| Formula | Symmetry | Case | Theory | Remark | Result | lab value |
|---|---|---|---|---|---|---|
| Ti2HfMoSi4 | Pmm2 | - | DFT-PBE | - | formation energy -0.39 eV per atom | - |
| RbFePBr | Cc | - | revPBE | doubtful | volume 30.8 Å³ per atom | - |
| W$_4$Se$_3$Te$_5$ | P3m1 | - | DFT (LDA) | - | hole mass (harmonic mean over directions) 1.597 m_e | - |
| MgCdSn$_2$O$_6$ | R3 | ε$_{biax}$ = +2% in the (0001) plane | rSCAN | doubtful | hole mass (harmonic mean over directions) 2.261 m_e | - |
| BeSe | P4$_2$/mnm | - | DFT-r2SCAN | - | density 4.045 g/cm³; mean distance to the nearest neighbour 2.215 Å; lattice constant a 6.275 Å; lattice constant c 3.669 Å; mean distance from the Se site to its 4 nearest neighbours 2.239 Å | BeSe (zincblende, F-43m): density 4.32 g/cm³ (calculated (X-ray) density) |
| AlB$_3$N$_2$P$_2$ | P3m1 | - | rev-vdW-DF2 | - | lattice constant a 3.057 Å; lattice constant c 13.68 Å; density 2.242 g/cm³; mean distance to the nearest neighbour 1.765 Å | - |
| MgZn2O3 | P3m1 | - | PET-MAD-S 1.6 (machine-learned potential) | - | volume 11.8 Å³ per atom | - |
| InAlO$_3$ | R3m | ε$_{biax}$ = -2.25% in the (10$\bar{1}$0) plane | DFT-PBE | - | energy relative to the unstrained cell 11.11 meV/atom; mean in-plane stress, positive in tension -6.925 GPa | - |
| Ag$_4$PdNiSn$_2$ | Pm | - | DFT-PBE | - | density of states within about 0.2 eV of the Fermi level 0.408 states/eV per atom | - |
| Ti$_2$Ag | I4/mmm | at the lattice parameters of Zr$_2$Ag | DFT-PBEsol | - | mean Fermi velocity 3.072 10⁵ m/s | - |
| Mg$_7$Ta | Fm$\bar{3}$m | - | EAM (force field) | - | bulk modulus 50 GPa | - |
| WO3 | Pm-3m | - | GW (G0W0@PBE) | - | computed smallest direct gap 2.098 eV | WO3 (P21/c): smallest direct gap 3.5 eV (direct optical gap, photoelectrochemical) |
| Zr$_2$CN | Fd$\bar{3}$m | - | DFT-PBEsol | - | formation energy -1.50 eV per atom | - |
| Cd7Ge | P4/mmm | - | PET-OMat-S (machine-learned potential) | - | bulk modulus 43 GPa | - |
| SnCd2S3 | I4/mmm | - | DFT (LDA) | - | computed band gap 0.00 eV | - |
| Ti$_3$NbAl$_2$C$_2$ | P$\bar{6}$m2 | - | DFT-PBEsol | doubtful: it includes the strain energy of another functional's geometry | energy relative to the P3m1 order -0.245 meV/atom | - |